Calculated properties

When the aqueous reaction H3PO4 + W(O)2(OH)(OW(O)2(OH)) → W(O)2(OH)(OP(O)(OH)2) + W(O)2(OH)2 (undissociated molecules at 1 mol/L in pure water, no explicit solvent) is calculated with PBE0-D3(BJ)/SMD//B3LYP-D4 (remark: checked against only a few measurements), the Gibbs energy of reaction at 25 °C is 14.7 kJ/mol.
When the aqueous exchange reaction with reactants H3PO4 + V(O)(OH)2(OV(O)(OH)2) and products V(O)(OH)2(OP(O)(OH)2) + V(O)(OH)3 (undissociated molecules at 1 mol/L in pure water, no explicit solvent) is calculated with DLPNO-CCSD(T)/CBS//B3LYP-D4 plus ωB97M-V/SMD solvation (remark: checked against only a few measurements; a large T1 diagnostic), the Gibbs energy of reaction at 25 °C is 5.7 kJ/mol.
We ran DLPNO-CCSD(T)/CBS//B3LYP-D4 plus ωB97M-V/SMD solvation on the aqueous reaction with reactants HOCl and SiH2(GeH3)2 and products HCl and SiH2(GeH3)(OGeH3) (undissociated molecules at 1 mol/L in pure water, no explicit solvent) (remark: checked against only a few measurements) and found that its Gibbs energy of reaction at 25 °C is -333.9 kJ/mol.
We ran ωB97M-V/C-PCM//B3LYP-D4 on the aqueous reaction with reactants CH3C(O)OOH and GeH2(GeH3)2 and products CH3COOH and GeH2(GeH3)(OGeH3) (undissociated molecules at 1 mol/L in pure water, no explicit solvent) (remark: checked against only a few measurements) and found that its Gibbs energy of reaction at 25 °C is -336.4 kJ/mol.
When the aqueous reaction with reactants NH3 and Si(OH)3(SiH3) and products Si(OH)3(NH2) and SiH4 (undissociated molecules at 1 mol/L in pure water, no explicit solvent) is calculated with LC-ωPBE-D3(BJ)/SMD//B3LYP-D4 (remark: checked against only a few measurements), the Gibbs energy of reaction at 25 °C is -74.8 kJ/mol.
We ran DLPNO-CCSD(T)/CBS//B3LYP-D4 plus ωB97M-V/SMD solvation on the aqueous reaction H3PO4 + [SiF3(OB(OH)3)]⁻ → SiF3(OP(O)(OH)2) + [B(OH)4]⁻ (undissociated molecules at 1 mol/L in pure water, no explicit solvent) (remark: checked against only a few measurements) and found that its Gibbs energy of reaction at 25 °C is 49.9 kJ/mol.
When the aqueous reaction NH2OH + SiH(OSiH3)3 → Si(ONH2)(OSiH3)3 + H2 (undissociated molecules at 1 mol/L in pure water, no explicit solvent) is calculated with ωB97M-V/C-PCM//B3LYP-D4 (remark: checked against only a few measurements), the Gibbs energy of reaction at 25 °C is -78.0 kJ/mol.
We ran ωB97M-V/SMD//B3LYP-D4 on the aqueous reaction SiF2(NH2)2 + H2O → NH3 + SiF2(OH)(NH2) (undissociated molecules at 1 mol/L in pure water, no explicit solvent) (remark: checked against only a few measurements) and found that its Gibbs energy of reaction at 25 °C is -37.9 kJ/mol and its electronic energy of reaction is -27.9 kJ/mol.
We ran PBE0-D3(BJ)/SMD//B3LYP-D4 on the aq. reaction forming Mo(O)2(OH)(ONH2) plus Mo(O)2(OH)2 from NH2OH plus Mo(O)2(OH)(OMo(O)2(OH)) (undissociated molecules at 1 mol/L in pure water, no explicit solvent) (remark: checked against only a few measurements) and found that its Gibbs energy of reaction at 25 °C is -23.5 kJ/mol.
We ran LC-ωPBE-D3(BJ)/SMD//B3LYP-D4 on the aqueous reaction with reactants HF and Ge(SiH3)(OSiH3)3 and products GeF(OSiH3)3 and SiH4 (undissociated molecules at 1 mol/L in pure water, no explicit solvent) (remark: checked against only a few measurements; the continuum hydrates HF too weakly) and found that its Gibbs energy of reaction at 25 °C is -30.9 kJ/mol.
When the aqueous reaction H2O2 + In(OH)2(OIn(OH)2(H2O))(H2O) → In(OH)2(OOH)(H2O) + In(OH)3(H2O) (undissociated molecules at 1 mol/L in pure water, no explicit solvent) is calculated with DLPNO-CCSD(T)/CBS//B3LYP-D4 plus ωB97M-V/SMD solvation (remark: checked against only a few measurements), the Gibbs energy of reaction at 25 °C is 43.4 kJ/mol.
We ran ωB97M-V/SMD//B3LYP-D4 on the aqueous reaction CH3C(O)OOH + GeH(GeH3)2(SiH3) → CH3COOH + Ge(OH)(GeH3)2(SiH3) (undissociated molecules at 1 mol/L in pure water, no explicit solvent) (remark: checked against only a few measurements) and found that its Gibbs energy of reaction at 25 °C is -349.3 kJ/mol and its electronic energy of reaction is -356.1 kJ/mol.
We ran ωB97M-V/SMD//B3LYP-D4 on the aqueous reaction with reactants HF and SiH2(OH)(OSiH3) and products SiH2F(OH) and SiH3(OH) (undissociated molecules at 1 mol/L in pure water, no explicit solvent) (remark: checked against only a few measurements; the continuum hydrates HF too weakly) and found that its Gibbs energy of reaction at 25 °C is -28.9 kJ/mol and its electronic energy of reaction is -25.7 kJ/mol.
We ran DLPNO-CCSD(T)/CBS//B3LYP-D4 plus ωB97M-V/SMD solvation on the aqueous reaction HF + H8O12Si4 (SMILES O[Si]1(O)O[Si](O)(O)O[Si](O)(O)O[Si](O)(O)O1) → Si(OH)3(OSi(OH)2(OSi(OH)2(OSiF(OH)2))) (undissociated molecules at 1 mol/L in pure water, no explicit solvent) (remark: checked against only a few measurements; the continuum hydrates HF too weakly) and found that its Gibbs energy of reaction at 25 °C is -14.7 kJ/mol.
We ran ωB97M-V/C-PCM//B3LYP-D4 on the aqueous reaction H2O + H6O5Si3 (SMILES O[Si]1(O)O[SiH2]O[SiH2]O1) → Si(OH)3(OSiH2OSiH2OH) (undissociated molecules at 1 mol/L in pure water, no explicit solvent) (remark: checked against only a few measurements) and found that its Gibbs energy of reaction at 25 °C is 12.3 kJ/mol.
We ran DLPNO-CCSD(T)/CBS//B3LYP-D4 plus ωB97M-V/SMD solvation on the aqueous reaction with reactants HF and GeH2(GeH3)2 and products GeHF(GeH3)2 and H2 (undissociated molecules at 1 mol/L in pure water, no explicit solvent) (remark: checked against only a few measurements; the continuum hydrates HF too weakly) and found that its Gibbs energy of reaction at 25 °C is -19.0 kJ/mol.
We ran ωB97M-V/C-PCM//B3LYP-D4 on the aqueous reaction with reactants Si(CH3)2(OSiH3)2 and H2O and products Si(OH)(CH3)2(OSiH3) and SiH3(OH) (undissociated molecules at 1 mol/L in pure water, no explicit solvent) (remark: checked against only a few measurements) and found that its Gibbs energy of reaction at 25 °C is 7.9 kJ/mol.
We ran ωB97M-V/SMD//B3LYP-D4 on the aqueous reaction HF + [BF2(OH)(OSiH3)]⁻ → [BF3(OH)]⁻ + SiH3(OH) (undissociated molecules at 1 mol/L in pure water, no explicit solvent) (remark: ωB97M-V favors borates' fluorination far too much, to judge by measurements; the continuum hydrates HF too weakly; continuum solvation is poor at so high a charge) and found that its Gibbs energy of reaction at 25 °C is -45.3 kJ/mol and its electronic energy of reaction is -40.0 kJ/mol.
We ran LC-ωPBE-D3(BJ)/SMD//B3LYP-D4 on HF(aq) + Ga(OH)2(OGaF2(H2O))(H2O)(aq) → GaF3(H2O)(aq) + Ga(OH)3(H2O)(aq) (undissociated molecules at 1 mol/L in pure water, no explicit solvent) (remark: checked against only a few measurements; the continuum hydrates HF too weakly) and found that its Gibbs energy of reaction at 25 °C is 6.9 kJ/mol.
When the conversion of H3PO4 and GeH2(GeH3)2 to P(O)(OH)2(OGeH(GeH3)2) and H2 in aqueous medium (undissociated molecules at 1 mol/L in pure water, no explicit solvent) is calculated with ωB97M-V/SMD//B3LYP-D4 (remark: checked against only a few measurements), the Gibbs energy of reaction at 25 °C is -8.5 kJ/mol and the electronic energy of reaction is -18.5 kJ/mol.
We ran DLPNO-CCSD(T)/CBS//B3LYP-D4 plus ωB97M-V/SMD solvation on the aqueous reaction with reactants H2O2 and SiH(OSiH3)3 and products H2O and Si(OH)(OSiH3)3 (undissociated molecules at 1 mol/L in pure water, no explicit solvent) (remark: checked against only a few measurements) and found that its Gibbs energy of reaction at 25 °C is -454.7 kJ/mol.
We ran DLPNO-CCSD(T)/CBS//B3LYP-D4 plus ωB97M-V/SMD solvation on the aqueous reaction Br2 + InCl2(AsH2)(H2O) → AsH2Br + InBrCl2(H2O) (undissociated molecules at 1 mol/L in pure water, no explicit solvent) (remark: checked against only a few measurements) and found that its Gibbs energy of reaction at 25 °C is -187.8 kJ/mol.
We ran r2SCAN-D4/SMD//B3LYP-D4 on the aqueous reaction with reactants Si(OH)2(CH3)(OSiH3) and NH3 and products Si(OH)2(CH3)(NH2) and SiH3(OH) (undissociated molecules at 1 mol/L in pure water, no explicit solvent) (remark: checked against only a few measurements) and found that its Gibbs energy of reaction at 25 °C is 56.3 kJ/mol.
When the aqueous reaction NH3 + SiH2(SiH3)2 → SiH2(NH2)(SiH3) + SiH4 (undissociated molecules at 1 mol/L in pure water, no explicit solvent) is calculated with r2SCAN-D4/SMD//B3LYP-D4 (remark: checked against only a few measurements), the Gibbs energy of reaction at 25 °C is -24.5 kJ/mol.
When the aqueous reaction HF + [Al(OH)3(NH2)]⁻ → NH3 + [AlF(OH)3]⁻ (undissociated molecules at 1 mol/L in pure water, no explicit solvent) is calculated with r2SCAN-D4/SMD//B3LYP-D4 (remark: checked against only a few measurements; the continuum hydrates HF too weakly; continuum solvation is poor at so high a charge), the Gibbs energy of reaction at 25 °C is -143.6 kJ/mol.
We ran ωB97M-V/C-PCM//B3LYP-D4 on the aqueous reaction with reactants Si(OH)2(NH2)(NHSiH3) and H2O and products SiH3(NH2) and Si(OH)3(NH2) (undissociated molecules at 1 mol/L in pure water, no explicit solvent) (remark: checked against only a few measurements) and found that its Gibbs energy of reaction at 25 °C is -43.2 kJ/mol.
When the aqueous-phase process H3PO4 + Si(OH)(OSiH3)(NHSiH3)2 → SiH3(NH2) + Si(OH)(OSiH3)(NHSiH3)(OP(O)(OH)2) (undissociated molecules at 1 mol/L in pure water, no explicit solvent) is calculated with r2SCAN-D4/SMD//B3LYP-D4 (remark: checked against only a few measurements), the Gibbs energy of reaction at 25 °C is -32.7 kJ/mol.
We ran ωB97M-V/C-PCM//B3LYP-D4 on the aqueous reaction with reactants HF and GeH(GeH3)(SiH3)2 and products GeHF(GeH3)(SiH3) and SiH4 (undissociated molecules at 1 mol/L in pure water, no explicit solvent) (remark: checked against only a few measurements) and found that its Gibbs energy of reaction at 25 °C is -25.3 kJ/mol.
When the aqueous reaction with reactants Br2 and Ga(OH)2(PH2)(H2O) and products PH2Br and GaBr(OH)2(H2O) (undissociated molecules at 1 mol/L in pure water, no explicit solvent) is calculated with r2SCAN-D4/SMD//B3LYP-D4 (remark: checked against only a few measurements), the Gibbs energy of reaction at 25 °C is -204.6 kJ/mol.
When the aqueous reaction with reactants HF and SiH(OH)2(GeH3) and products SiHF(OH)2 and GeH4 (undissociated molecules at 1 mol/L in pure water, no explicit solvent) is calculated with ωB97M-V/SMD//B3LYP-D4 (remark: checked against only a few measurements; the continuum hydrates HF too weakly), the Gibbs energy of reaction at 25 °C is -149.4 kJ/mol and the electronic energy of reaction is -141.1 kJ/mol.
When the aqueous reaction with reactants HOCl and Si(OH)2(GeH3)2 and products HCl and Si(OH)2(GeH3)(OGeH3) (undissociated molecules at 1 mol/L in pure water, no explicit solvent) is calculated with r2SCAN-D4/SMD//B3LYP-D4 (remark: checked against only a few measurements), the Gibbs energy of reaction at 25 °C is -380.2 kJ/mol.
We ran ωB97M-V/SMD//B3LYP-D4 on the aqueous-phase process SiF3(NHSiH3) + H2SO4 → SiH3(NH2) + SiF3(OS(O)2(OH)) (undissociated molecules at 1 mol/L in pure water, no explicit solvent) (remark: checked against only a few measurements) and found that its Gibbs energy of reaction at 25 °C is 19.2 kJ/mol and its electronic energy of reaction is 18.8 kJ/mol.